Simulation summary

Cu2B2STe3 (C2) by DFT (PBEsol) (remark: doubtful) => average high-frequency dielectric constant 11.88, orientationally averaged refractive index in the long-wavelength limit 3.447
ScInN2 (R3m), -0.75% uniaxial strain along [0001] by DFT (r2SCAN) => cell volume per atom 15.0 Å^3/atom
AgPbAlTe3 (Cm) by hybrid DFT (HSE06) => ⟨dNN⟩ (Pb site, 4-fold coordination) 3.158 Å
Ba2AuAl7 (P-4m2) by OFR2 => ΔHf -0.37 eV per atom